Simulation summary

Calculations on ScY3O6 (R-3) with r2SCAN meta-GGA yield an incompressibility of 156 GPa.

With r2SCAN meta-GGA, we obtain for Rb2HfTe3O12 (R-3m) an incompressibility of 119 GPa.

With r2SCAN meta-GGA, we obtain for Cu4PdCa (P-6m2) an incompressibility of 110 GPa.

Calculations on InCu6Ge (Pmm2) with r2SCAN+rVV10 yield an incompressibility of 141 GPa.

Calculations on AuCu3-type Ga3Sc with r2SCAN meta-GGA yield an incompressibility of 83 GPa.

Calculations on cubic NbBaO3 with DFT (PBEsol) yield an incompressibility of 187 GPa.

Calculations on VFe2Si (Fm-3m) with r2SCAN meta-GGA yield an incompressibility of 209 GPa.

With r2SCAN meta-GGA, we obtain for AlScCO (R-3m) an incompressibility of 185 GPa.

With r2SCAN meta-GGA, we obtain for Ga3CuP2Te2 (P-4m2) an incompressibility of 69 GPa.

With r2SCAN meta-GGA, we obtain for GaGeO3 (P-31m) an incompressibility of 137 GPa.

Calculations on Al6MoTi (P4/mmm) with r2SCAN meta-GGA yield an incompressibility of 134 GPa.

With r2SCAN meta-GGA, we obtain for TaYN2 (Pnma) an incompressibility of 231 GPa.

Calculations on Ca2O2F2 (C2/m) with r2SCAN+rVV10 yield an incompressibility of 98 GPa.

With r2SCAN meta-GGA, we obtain for Sc3YO6 (P21/m) an incompressibility of 182 GPa.

With r2SCAN+rVV10, we obtain for SnCu3Te4 (I-42m) an incompressibility of 58 GPa.

Calculations on KNbF6 (P42/mcm) with r2SCAN meta-GGA yield an incompressibility of 22 GPa.

With r2SCAN+rVV10, we obtain for SnLa2Te (C2/c) an incompressibility of 52 GPa.

With r2SCAN+rVV10, we obtain for Ba6SbP3 (I-42d) an incompressibility of 29 GPa.

With DFT (PBEsol), we obtain for ZrLa2O5 (Pnma) an incompressibility of 121 GPa.

Calculations on Nb3TaTe8 (P-6m2) with r2SCAN+rVV10 yield an incompressibility of 33 GPa.

With r2SCAN meta-GGA, we obtain for β-pyrochlore Os2RbO6 an incompressibility of 137 GPa.

Calculations on AlSiCN (P3m1) with r2SCAN meta-GGA yield an incompressibility of 192 GPa.

Calculations on A15 Nb3Sb with r2SCAN meta-GGA yield an incompressibility of 180 GPa.

Calculations on TaTiSi (Fmmm) with r2SCAN meta-GGA yield an incompressibility of 189 GPa.